Computed values

* ordered MgS0.5Te0.5 [#160], +4.5% biaxial strain in the (0001) plane: DFT (PBEsol) V/N 29.0 A^3/atom
* half-Heusler TiIrAs, at 4 GPa: DFT (r2SCAN) (remark: without LO-TO splitting) top zone-centre optical mode 267 cm⁻¹
* ordered Cs0.25K0.25Rb0.5MgP [#107], +1% biaxial strain in the (100) plane: PBE0 calculated band-gap energy 2.81 eV
* Hf2GaP [#194]: LAK D(E) averaged from about 0.2 eV below to about 0.2 eV above E_F 0.339 states/eV per atom